{"compound": "the gas-phase reaction In(vinyl)3 → InH(vinyl)2 + C2H2", "method": "ωB97M-V//PBE0-D3(BJ)", "remark": "not checked against measurements", "reaction enthalpy at 298 K [kJ/mol]": 154.8, "Gibbs energy of reaction at 298 K and 1 bar [kJ/mol]": 112, "Gibbs energy of reaction at 500 K and 1 bar [kJ/mol]": 81, "Gibbs energy of reaction at 700 K and 1 bar [kJ/mol]": 49}
{"compound": "a-Ga2O3", "system": "Ga atom (bonded to 5 O; 3.21 Å from the defect) at interstitial H (charge -1; as a hydroxyl; nearest metals Ga at 2.4 Å, Ga at 2.5 Å, Ga at 2.5 Å, Ga at 2.6 Å and Ga at 2.9 Å)", "method": "r²SCAN", "remark": "not checked against measurements; a learned potential made the glass; metals trap two of the electrons, and in HSE06 such forms are almost never as stable as charge +1; without the cell's charged background, about 0.2 eV higher per unit of positive charge; with the core hole its sign may differ", "initial-state Ga 1s binding-energy shift (relative to its element's mean in the defect-free film) [eV]": -0.04, "initial-state Ga 1s binding-energy shift (relative to the same atom without the defect) [eV]": 0.03}
{"compound": "α-GaN", "system": "Zn-for-Ga substitution (ZnGa), overall spin moment 1 μB when the defect charge is 0, 0 μB when it is -1", "method": "DD-r2SCAN", "remark": "such values missed their lab check", "effective phonon energy (charge 0, along the 0/-1 configuration coordinate) [meV]": 25, "relaxation energy (charge -1, from the geometry of charge 0) [eV]": 0.63, "Huang Rhys factor (charge -1, from the geometry of charge 0)": 14, "effective phonon energy (charge -1, along the 0/-1 configuration coordinate) [meV]": 39, "emission width at 0 K (electron capture at charge 0) [eV]": 0.44}
{"compound": "gas-phase dissociative electron attachment e⁻ + CH2FCH=CH2 → C2H3 + CH2F⁻", "system": "parent molecule: 3-fluoropropene", "method": "PBE0-D3(BJ)//ωB97X-D3(BJ)", "remark": "not checked against measurements", "thermochemical threshold energy at 0 K [eV]": 4.21}
{"compound": "monoclinic (P21/c) Hf0.5Zr0.5O2 with Gd on 3.12% of the cation sites and F on 1.56% of the anion sites", "system": "stress-free, one quasi-random Zr16Hf15GdO63F cell", "method": "r2SCAN+rVV10", "mean Bader charge of Gd [e]": 2.21, "mean Bader charge of Hf [e]": 2.72, "mean Bader charge of Zr [e]": 2.68, "mean Bader charge of O [e]": -1.35, "mean Bader charge of F [e]": -0.81}
{"compound": "amorphous oxide with a metal composition of In:Ga:Zn = 1:1:2", "system": "O atom (neighbours Ga at 1.81 Å (which has 3 O), Zn at 1.94 Å (4 O), Zn at 1.96 Å (4 O); 3.23 Å from the defect) at an O vacancy (charge +1; the missing O was bonded to 1 In, 1 Ga and 2 Zn; nearest metals Ga at 1.9 Å, Zn at 1.9 Å, In at 2.1 Å, Zn at 2.4 Å and In at 3.3 Å)", "method": "HSE06 on r2SCAN geometries", "remark": "not checked against measurements; a learned potential made the glass; it may ionize in a larger cell; this form is never the stable one in HSE06", "isotropic ¹⁷O hyperfine coupling [MHz]": -23.5, "principal ¹⁷O hyperfine value (smallest in size) [MHz]": -11.0, "principal ¹⁷O hyperfine value (middle in size) [MHz]": -11.1, "principal ¹⁷O hyperfine value (largest in size) [MHz]": -48.4}
{"compound": "gaseous sulfur dioxide (SO2)", "system": "O atom (bonded to S; one of 2 alike), free molecule", "method": "PBEsol ΔSCF on r2SCAN+rVV10 geometries", "core-level O 1s binding energy (from the vacuum level, calibrated to one measured line) [eV]": 539.94, "core-level O 1s binding-energy shift (relative to O bonded to 2 H in gaseous H2O) [eV]": 0.04}
{"compound": "ligand redistribution InCl3(g) + Al(C2H5)3(g) → In(C2H5)Cl2(g) + Al(C2H5)2Cl(g)", "method": "PW6B95-D3(BJ)//ωB97X-D3(BJ)", "remark": "not checked against measurements; the saddle lies below the separated products; part of the path wasn't followed, so the barrier may be higher", "transition-state enthalpy at 298 K (relative to the separated reactants, singlet path) [kJ/mol]": -122.5}
{"compound": "Si-N bond breaking by H3PO4(aq) in SiCN modeled as a Si(NH2)3-NHCH3 cluster", "system": "3 additional explicit H₂O, etchant at 1 mol L⁻¹, associative reaction path", "method": "ωB97M-V/SMD//B3LYP-D4", "remark": "this method missed its lab check", "electronic energy of the third intermediate relative to the separated reactants (adduct) [kJ/mol]": -184.0, "electronic energy of the fourth transition state relative to the separated reactants (Si-N breaks) [kJ/mol]": -126.6, "electronic energy of the product complex relative to the separated reactants [kJ/mol]": -239.0}
{"compound": "gas-phase reaction Si(NMe2)(OH)3 → Si(OH)3 + NMe2", "method": "CCSD(T)//PBE0-D3(BJ)", "remark": "not checked against measurements", "bond dissociation enthalpy at 298 K [kJ/mol]": 431.5}
{"compound": "gas-phase dissociation NbF5(AsH3)⁺ (in loosely held pieces) → NbF5 + AsH3⁺", "method": "ωB97M-V//ωB97X-D3(BJ)", "remark": "not checked against measurements", "dissociation energy at 0 K [eV]": 0.53}
{"compound": "an isolated pair of neutral Ne and P atoms", "system": "lowest electronic state found, spin-unrestricted", "method": "scalar-relativistic PBE0", "remark": "unlike r2SCAN's", "net number of unpaired spins (1.8 Å apart)": 1}